[HSE06 on r²SCAN+rVV10 geometries] polar α-In2Se3-type monolayer Ga2S3 covered with a monolayer of SnS2, 1×1 SnS2 overlayer on the sixfold side of a 1×1 polar layer strained to match it, polarization directed away from the overlayer (remark: not checked against measurements): valence band maximum of SnS2 relative to that of the polar layer = 0.214 eV, EV − E_vac for SnS2 (E_vac taken beneath the polar layer) = -5.805 eV, conduction-band offset (CBO) of SnS2 with respect to the polar layer = 0.061 eV, EC of SnS2 relative to E_vac on the polar-layer side of the stack = -3.333 eV
[transition-state theory on optB88-vdW//r²SCAN+rVV10] TiN(100) (clean surface), reaction AcOH → OAc* + H* (by O-H scission, with the H going to the surface's N; AcOH = acetic acid), 10 Pa gas pressure, 1.16 nm² cell (remark: r2SCAN+rVV10 missed its lab check on sticking probabilities; its electronic state is in doubt; the saddle may be that of another motion): base-10 logarithm of the reverse rate coefficient in s⁻¹ at 250 °C = 8.4, log10(r_fwd / s⁻¹) per site at 250 °C, reverse reaction neglected = 4.5
[rev-vdW-DF2] solid Ti(C8H11)Br3 (C8H11 has SMILES Cc1cc[c-](C)c1C), molecular crystal, SG P-1, 2 f.u./primitive cell (remark: this method missed its lab check on differences between like compounds; probably too high, as the crystal has no thermal expansion or disorder): molar entropy of sublimation at T = 298 K and p = 1 bar = 206 J/(mol K)
[r²SCAN+rVV10] 3-atom Co nanocluster on a single-layer 1T-SnS2 nanosheet, most stable isomer identified, with any surface reaction (remark: an atom lies within the surface; it reacts with the surface, and a lower structure may well be missing; its magnetic state differs between methods): d_min(Co-Co) in the cluster = 2.41 Å, distance to the nearest surface S atom = 2.21 Å, cluster charge by Bader (QTAIM) partitioning = 1.46 e, total Hirshfeld spin moment of the cluster = 4.5 μB, adhesion energy of the cluster to the support, without cluster relaxation energy (positive = attractive) = 9.41 eV